GGA-PBE run on rhombohedral InAlO3 (R3m), +0.8% [0001] uniaxial strain finished: a-axis length = 3.269 angstrom, unit-cell parameter c = 18.30 angstrom, volumetric mass density = 5.584 g/cm³, mean nearest-neighbour (NN) spacing = 1.961 angstrom, shortest Al–X distance (X in the first shell) = 1.888 angstrom, longest Al bond length in the first coordination shell = 1.924 angstrom
GGA-PBEsol run on hexagonal Ru3Pt (P-6m2) finished: a-axis length = 2.707 angstrom, unit-cell parameter c = 17.32 angstrom, volumetric mass density = 15.05 g/cm³, mean nearest-neighbour (NN) spacing = 2.637 angstrom, shortest Pt–X distance (X in the first shell) = 2.707 angstrom, longest Pt bond length in the first coordination shell = 2.750 angstrom